Calculated properties

When CaPtZnAl2 [I4mm] is calculated with vdW-DF-C09, the formation energy is -0.64 eV per atom.
We ran PBEsol+SOC on hexagonal AlZrSiN [P6_3mc, hexagonal] (remark: doubtful: it includes the strain energy of another functional's geometry) and found that its formation energy is -0.43 eV per atom.
When tetragonal Hf2CN [P4/nmm, tetragonal] is calculated with DFT (PBEsol), the formation energy is -1.49 eV per atom.
We ran r2SCAN meta-GGA on tetragonal MgAs2 [I4_122, tetragonal] and found that its formation energy is -0.43 eV per atom.
When orthorhombic AuAgCu [Imm2, orthorhombic] is calculated with SOGGA, the formation energy is 0.00 eV per atom.
We ran GAM on PtRuAl2 [Fm-3m] and found that its formation energy is -0.84 eV per atom.
We ran r2SCAN meta-GGA on tetragonal ordered Zr0.5Ti0.5NiGe2 [P4mm, tetragonal] and found that its formation energy is -0.51 eV per atom.
When tetragonal TaPdZn2 [P4/mmm, tetragonal] is calculated with rVV10, the formation energy is -0.20 eV per atom.
When FrK3I4 [Cmmm] is calculated with PET-MAD-S 1.6 (machine-learned potential), the formation energy is -1.81 eV per atom.
We ran MS2 on rhombohedral HgIn2Se2 [R-3m, rhombohedral] (remark: doubtful: it includes the strain energy of another functional's geometry) and found that its formation energy is -0.33 eV per atom.
We ran MS-B86bl on tetragonal BaNiZnAs2 [I-4m2, tetragonal] and found that its formation energy is -0.59 eV per atom.
We ran SCAN on CuAgAl2Te4 [I-4] (remark: doubtful: it includes the strain energy of another functional's geometry) and found that its formation energy is -0.38 eV per atom.